{"formula": "Y2Pt3Ga5", "sg": "Cmc21", "xc": "r2SCAN", "V/N [Å3/atom]": 17.9}
{"formula": "ScNi2RhB", "sg": "P4/mmm", "xc": "r2SCAN", "⟨V_Bader⟩(Sc) [Å^3]": 10.2, "⟨V_Bader⟩(Ni) [Å^3]": 13.3, "⟨V_Bader⟩(Rh) [Å^3]": 18.0, "⟨V_Bader⟩(B) [Å^3]": 7.1}
{"formula": "CoCrRuO6", "sg": "P42nm", "xc": "r2SCAN+U", "V/N [Å3/atom]": 9.5}
{"formula": "Y2PdSn", "sg": "P21/m", "xc": "r2SCAN", "elastic stiffness constant C44 [GPa]": 52.7, "elastic stiffness constant C55 [GPa]": 32.6, "elastic stiffness constant C66 [GPa]": 55.0, "elastic stiffness constant C15 [GPa]": 9.0, "elastic stiffness constant C25 [GPa]": -2.7, "elastic stiffness constant C35 [GPa]": -6.7}
{"formula": "Pb2Bi2Se5", "sg": "P-3m1", "xc": "r2SCAN+rVV10", "B0 [GPa]": 40}
{"formula": "AgZr4Se8", "sg": "R-3m", "xc": "r2SCAN+rVV10", "first-neighbor distance r(Zr–Se) [Å]": 2.69, "first-neighbor distance r(Ag–Se) [Å]": 2.81}
{"formula": "NbW4", "sg": "C2/m", "xc": "r2SCAN", "elastic stiffness constant C44 [GPa]": 141, "elastic stiffness constant C55 [GPa]": 148, "elastic stiffness constant C66 [GPa]": 137, "elastic stiffness constant C15 [GPa]": 10.7, "elastic stiffness constant C25 [GPa]": -19.6, "elastic stiffness constant C35 [GPa]": 7.2}
{"formula": "SrCaNiSi", "sg": "R3m", "xc": "r2SCAN+rVV10", "ε′(633 nm)": -5.2, "dielectric loss factor ε″ at 633 nm wavelength": 7.7}
{"formula": "Zr6MoRu5", "sg": "Cmmm", "xc": "r2SCAN", "E_f [eV per atom]": -0.60}
{"formula": "Ag6MgF8", "sg": "R-3", "xc": "r2SCAN", "elastic stiffness constant C15 [GPa]": -4.5}
{"formula": "Ca2FeNi3Ge4", "sg": "P-4m2", "xc": "r2SCAN", "bulk resistivity times mean free path along the axis where the product is largest [×10⁻¹⁶ Ω m²]": 52.6}
{"formula": "Ag5Al2", "sg": "C2/m", "xc": "r2SCAN", "elastic stiffness constant C46 [GPa]": 5.4}
{"formula": "Ga2Te2BrCl", "sg": "Cm", "xc": "r2SCAN+rVV10", "conduction-band effective mass [m0]": 0.33}
{"formula": "C6H6IN", "sg": "P32", "xc": "r2SCAN+rVV10 shifted to the HSE06 gap", "E_onset (direct absorption, α = 1/μm) [eV]": 4.25, "calculated energy difference ΔE (absorption onset minus band gap) [eV]": 0.22, "E_onset (direct absorption, α = 10/μm) [eV]": 4.57, "α at 589 nm (direct transitions only) [per μm]": 0.00, "theoretical maximum power conversion efficiency of a 0.5 μm thick solar cell from direct absorption [%]": 0.0}
{"formula": "DyNiSn", "sg": "P-62m", "xc": "r2SCAN", "EFG Vzz (Sn) [×10²¹ V/m²]": 8.67, "electric field gradient asymmetry η at the tin nucleus": 0.44}
{"formula": "Tl3IClF", "sg": "P21/m", "xc": "r2SCAN+rVV10", "EFG Vzz (I) [×10²¹ V/m²]": -5.22, "electric field gradient asymmetry η at the iodine nucleus": 0.90, "absolute value of the nuclear quadrupole coupling constant of iodine [MHz]": 86.9, "maximum iodine nuclear quadrupole resonance (NQR) frequency [MHz]": 23.3, "EFG Vzz (Cl) [×10²¹ V/m²]": -1.23, "electric field gradient asymmetry η at the chlorine nucleus": 0.58}